First-principles data

compound	space group	functional	result
Hf₃TiCN₃	Amm2	r2SCAN	V/N 11.4 Å3/atom
NaGa₄	I4/mmm	PBEsol	average DOS within approximately ±0.2 eV of the Fermi level 0.213 states/eV per atom; orientationally averaged unscreened plasma frequency 5.558 eV; Drude ħω_p (ab-plane component) 6.452 eV; c-axis Drude plasma frequency 3.070 eV; (ρλ)_avg over directions 17.88 10⁻¹⁶ Ω m²; in-plane ρλ product 13.46 10⁻¹⁶ Ω m²